When WTi<sub>8</sub> in I4/mmm, #139 is calculated with DFT (r2SCAN), the average DOS within approximately ±0.2 eV of the Fermi level is 1.894 states/eV per atom.
We ran DFT (PBEsol) on Sr2Pd4As3 in I-4m2 (-1% biaxial strain in the (001) plane) and found that its average DOS within approximately ±0.2 eV of the Fermi level is 0.511 states/eV per atom, its total energy per atom referenced to zero strain is 1.901 meV atom⁻¹ and its avg. in-plane stress (+ = tension) is -1.288 GPa.
We ran DFT (r2SCAN) on Ba<sub>2</sub>SrCoSe<sub>6</sub> in Fm-3m, #225 and found that its average DOS within approximately ±0.2 eV of the Fermi level is 1.220 states/eV per atom, its spin polarization near the Fermi level is -28.31 % and its largest local spin magnetic moment μ<sub>spin</sub> is 0.225 μB.
We ran hybrid DFT (HSE06) on Sc<sub>2</sub>FeCo<sub>3</sub> in R-3m, #166 (+0.8% biaxial strain in the (0001) plane) and found that its average DOS within approximately ±0.2 eV of the Fermi level is 0.339 states/eV per atom, its spin polarization near the Fermi level is -31.06 % and its largest local spin magnetic moment μ<sub>spin</sub> is 2.865 μB.
When Pd<sub>3</sub>Ir in P6<sub>3</sub>/mmc, #194 is calculated with DFT-LDA, the average DOS within approximately ±0.2 eV of the Fermi level is 1.857 states/eV per atom.
We ran DFT (r2SCAN) on TaV<sub>2</sub>C<sub>2</sub> in R-3m, #166 (+1.6% biaxial strain in the (11-20) plane) and found that its average DOS within approximately ±0.2 eV of the Fermi level is 0.526 states/eV per atom, its total energy per atom referenced to zero strain is 9.345 meV atom⁻¹ and its avg. in-plane stress (+ = tension) is 8.300 GPa.
We ran DFT (PBEsol) on Au<sub>4</sub>Ag<sub>2</sub>Bi<sub>3</sub> in C2/m, #12 (on the lattice of Au4Ag2In3) and found that its average DOS within approximately ±0.2 eV of the Fermi level is 0.360 states/eV per atom.
When RuRh<sub>3</sub>Co<sub>2</sub> in P3m1, #156 is calculated with DFT-LDA, the average DOS within approximately ±0.2 eV of the Fermi level is 1.330 states/eV per atom, the spin polarization near the Fermi level is -16.04 % and the largest local spin magnetic moment μ<sub>spin</sub> is 1.690 μB.
We ran DFT (r2SCAN) on V<sub>5</sub>Se<sub>4</sub> in I4/m, #87 (+4.5% uniaxial strain along [100], other dimensions held) and found that its average DOS within approximately ±0.2 eV of the Fermi level is 0.730 states/eV per atom, its total energy per atom referenced to zero strain is 17.12 meV atom⁻¹ and its σ<sub>uniaxial</sub> (tensile > 0) is 7.424 GPa.
When PtNi<sub>2</sub>Ge<sub>4</sub> in R-3m, #166 (+1.2% biaxial strain in the (0001) plane) is calculated with optPBE-vdW, the average DOS within approximately ±0.2 eV of the Fermi level is 0.381 states/eV per atom, the total energy per atom referenced to zero strain is 2.855 meV atom⁻¹ and the avg. in-plane stress (+ = tension) is 2.478 GPa.
We ran r²SCAN+SOC on gamma′-U<sub>2</sub>Mo and found that its average DOS within approximately ±0.2 eV of the Fermi level is 2.207 states/eV per atom and its mean Fermi speed is 2.088 10⁵ m/s.
When CoGeOS in P4/nmm, #129 is calculated with vdW-DF3-opt2, the average DOS within approximately ±0.2 eV of the Fermi level is 0.473 states/eV per atom.
We ran rVV10 on Y3CoAl3Si2 in P-62m (+1.5% shear strain between [0001] and [1-100]) and found that its average DOS within approximately ±0.2 eV of the Fermi level is 0.294 states/eV per atom, its total energy per atom referenced to zero strain is 1.295 meV atom⁻¹ and its τ<sub>shear</sub> is 1.458 GPa.
We ran hybrid DFT (HSE06) on Ca<sub>2</sub>Ni<sub>3</sub>CuGaSi in P3m1, #156 and found that its average DOS within approximately ±0.2 eV of the Fermi level is 0.410 states/eV per atom.
When HfMnCoRh in F-43m (+1% uniaxial strain along [001], other dimensions held) is calculated with DFT (r2SCAN), the average DOS within approximately ±0.2 eV of the Fermi level is 0.315 states/eV per atom, the mean Fermi speed is 4.806 10⁵ m/s, the spin polarization near the Fermi level is 66.69 %, the largest local spin magnetic moment μ<sub>spin</sub> is 3.859 μB, the total energy per atom referenced to zero strain is 0.950 meV atom⁻¹ and the σ<sub>uniaxial</sub> (tensile > 0) is 2.161 GPa.
We ran MS-PBEl on Ge<sub>3</sub>S<sub>2</sub>Te<sub>4</sub> in P3m1, #156 (on the lattice of Hf3S2Te4) and found that its average DOS within approximately ±0.2 eV of the Fermi level is 0.589 states/eV per atom.
We ran DFT (PBEsol) on Sr<sub>2</sub>ZrRuO<sub>6</sub> in I4/m, #87 and found that its average DOS within approximately ±0.2 eV of the Fermi level is 0.269 states/eV per atom, its spin polarization near the Fermi level is -95.26 % and its largest local spin magnetic moment μ<sub>spin</sub> is 1.182 μB.
We ran hybrid DFT (HSE06) on Ti<sub>4</sub>N<sub>3</sub>O in Cmmm, #65 and found that its average DOS within approximately ±0.2 eV of the Fermi level is 0.277 states/eV per atom.
When RuSi<sub>2</sub> in Fm-3m, #225 is calculated with rSCAN, the average DOS within approximately ±0.2 eV of the Fermi level is 0.701 states/eV per atom and the mean Fermi speed is 6.056 10⁵ m/s.
When NbWMoSe<sub>6</sub> in P3m1, #156 is calculated with vdW-DF3-opt1, the average DOS within approximately ±0.2 eV of the Fermi level is 0.325 states/eV per atom.
We ran DFT (r2SCAN) on CrIrPd<sub>6</sub> in P4/mmm, #123 (remark: doubtful) and found that its average DOS within approximately ±0.2 eV of the Fermi level is 1.066 states/eV per atom, its spin polarization near the Fermi level is 42.60 % and its largest local spin magnetic moment μ<sub>spin</sub> is 3.487 μB.
We ran DFT (PBEsol) on Zr<sub>4</sub>CdC<sub>2</sub>As in P-6m2, #187 and found that its average DOS within approximately ±0.2 eV of the Fermi level is 0.669 states/eV per atom.
When Ca<sub>2</sub>PdAu<sub>3</sub>Cd<sub>2</sub> in P3m1, #156 (on the lattice of Ca2PdAu3In2) is calculated with LAK, the average DOS within approximately ±0.2 eV of the Fermi level is 0.349 states/eV per atom.
When Sc2Au2Cd3 in R-3m (-2.4% biaxial strain in the (0001) plane) is calculated with DFT (r2SCAN), the average DOS within approximately ±0.2 eV of the Fermi level is 0.437 states/eV per atom, the total energy per atom referenced to zero strain is 15.06 meV atom⁻¹ and the avg. in-plane stress (+ = tension) is -4.808 GPa.